Computed values

With r²SCAN, we obtain for a (001) film of MgS (about 10 Å thick, with Ca for the outermost Mg) a conduction band minimum below the vacuum level of 1.69 eV. With HSE06@PBE, we obtain for the (10-11) surface of Y2TeO6 [R-3] (4.9 Å film) a conduction band minimum below the vacuum level of 2.44 eV. With PBE+D3(BJ), we obtain for a sheet of Bi2SSeTe [R3m] (3 layers) (remark: doubtful) a conduction band minimum below the vacuum level of 5.54 eV. With GGA-PBE, we obtain for Th2S3-type dititanium trioxide(100) (3.9 Å thick layer) a conduction band minimum below the vacuum level of 4.01 eV. Calculations on Li2IrReO6(11-20) [R-3] (5.1 Å thick layer) with HSE06@PBE yield a conduction band minimum below the vacuum level of 4.25 eV. With PBE+D3(BJ), we obtain for a two-dimensional (2D) nanosheet of ordered In0.75Ga0.25Se [Pm] (2 monolayers) (remark: doubtful) a conduction band minimum below the vacuum level of 4.61 eV. With WC, we obtain for ordered Ga0.8Al0.2P0.8As0.2(11-20) [R3m] (5.8 Å thick layer) a conduction band minimum below the vacuum level of 5.00 eV. With LDA, we obtain for a sheet of Ga2TeSe [R3m] (4 layers) (remark: doubtful) a conduction band minimum below the vacuum level of 4.24 eV.